First-principles data

## MgTi5Mn4 (No. 123)
DFT (r2SCAN) results
main component Vzz of the EFG tensor at Mg: -0.17 ×10²¹ V/m²
EFG asymmetry parameter η at the Mg site: 0.00
magnitude of the Mg quadrupole coupling constant: 0.826 MHz
highest NQR transition frequency for Mg: 0.248 MHz

## Ca2SnGe2 (No. 127)
DFT (r2SCAN) results
shear modulus: 28.3 GPa
E: 71.2 GPa
Poisson's ratio ν: 0.26
D_calc: 4.66 g/cc
bulk modulus (K): 49.6 GPa
elastic anisotropy index Aᵁ: 0.64

## K5ClF4 (No. 166)
DFT (r2SCAN) results
cell volume per atom: 20.9 Å³/atom

## FeBAs2O6 (C2/c)
r²SCAN+U+rVV10 results
number of 3d electrons per iron atom in filled states: 5.7
VBM-referenced center of mass of the occupied Fe 3d partial DOS: -5.92 eV
number of 2p electrons per boron atom in filled states: 1.0
VBM-referenced center of mass of the occupied B 2p partial DOS: -5.64 eV
number of 4s electrons per arsenic atom in filled states: 1.4
VBM-referenced center of mass of the occupied As 4s partial DOS: -7.13 eV

## Na2LiPaSe4 (No. 10)
r²SCAN+rVV10 results
number of 6d electrons per protactinium atom in filled states: 2.8
number of 5f electrons per protactinium atom in filled states: 1.7
VBM-referenced center of mass of the occupied Pa 5f partial DOS: -1.04 eV
number of 4p electrons per selenium atom in filled states: 4.7
VBM-referenced center of mass of the occupied Se 4p partial DOS: -1.60 eV

## W8Mn (No. 139)
DFT (r2SCAN) results
logarithmic derivative of the magnetic moment with respect to volume: 2.41
bulk modulus (K): 284 GPa

## PdAu2Ge4 (No. 10)
DFT (r2SCAN) results
computed band-gap energy: 0.00 eV

## CaPdSn2 (No. 63), 119Sn Mössbauer effect
DFT (r2SCAN) results
Sn isomer shift relative to CaSnO3 or SnO2: 2.10 mm/s
Sn quadrupole splitting: -1.14 mm/s
main component Vzz of the EFG tensor at Sn: 13.2 ×10²¹ V/m²
EFG asymmetry parameter η at the Sn site: 0.50